Computed values

[PBEsol] Mg3Hf2O7 (space group Cmc21, orthorhombic), +1.5% biaxial strain parallel to (001): electron effective mass m* = 0.40 m₀
[PBEsol] HgFeAl4Se8 (space group F-43m, cubic), +0.75% biaxial strain parallel to (001): density = 5.405 g/cc, mean nearest-neighbour (NN) spacing = 2.506 angstrom, d_min(Hg–first shell) = 2.577 angstrom, largest Hg–ligand distance in the first coordination shell = 2.577 angstrom, strain perpendicular to the (001) plane = -0.973 %
[r²SCAN] LaYAl2O6 (space group R32, rhombohedral), +2.4% biaxial (0001) strain at constant perpendicular cell length: computed energy gap = 5.1 eV
[LDA] VReS4 (space group P-3m1), +1.5% biaxial strain in the (0001) plane: D(E) averaged from about 0.4 eV below to about 0.4 eV above EF = 0.785 states/eV per atom, max. atomic spin moment ms = 0.002 Bohr magnetons
[rev-vdW-DF2] BAs (space group P63/mmc, hexagonal), +3% biaxial strain parallel to (0001): ΔE vs. the undeformed cell = 40.63 meV atom⁻¹, average in-plane stress (σxx + σyy)/2 (tensile > 0) = 11.08 GPa
[PBEsol] InAl7P8 (space group R3m): average volume per atom = 21 Å^3/atom
[LDA] W3Ta4 (space group R3m, rhombohedral): D(E) averaged from about 0.2 eV below to about 0.2 eV above EF = 0.886 states/eV per atom
[PBEsol] Te5Se7 (space group P1, triclinic), +2% biaxial strain parallel to (001): unit-cell edge length a = 5.617 angstrom, length of lattice vector b = 8.368 angstrom, cell length c = 8.173 angstrom, density = 5.990 g/cc, mean nearest-neighbour (NN) spacing = 2.566 angstrom, d_min(Se–first shell) = 2.470 angstrom